1. thermal ALD of copper on Cu(111) with [CuI]3 as the precursor, followed by CH3CH2I and then H2, doses: 10 Pa for 2 s then 100 Pa for 10 s then 100 Pa for 10 s, with 5 s purges: a mean-field microkinetic model on rev-vdW-DF2 (worse than guessing on published processes) (remark: this model missed its lab check; growth may be false or begin too cold, as the functionals may put it too far downhill; no growth of Cu; growth may be false, as a reactant would probably just condense) net GPC (Cu, 100 °C) 0.00 atoms/nm²